DFT results

Calculations on TiO$_2$ (anatase, 8 f.u.) with Ti partially replaced by 1 Lu and 1 Ta (lowest-energy config. found, stress σ = 0, s.g. P2, ideal anatase axes a ≤ b) with PBEsol on r2SCAN+rVV10 geometries (remark: not checked against measurements; its symmetry isn't settled) yield an average BEC of Ta along a of 5.63 e, an avg. Ta Born effective charge (BEC, bb component) of 5.63 e, a mean Born effective charge Z*$_{cc}$ of Ta of 6.98 e, an average BEC of O along a of -3.04 e, an avg. O Born effective charge (BEC, bb component) of -3.04 e and a mean Born effective charge Z*$_{cc}$ of O of -2.70 e.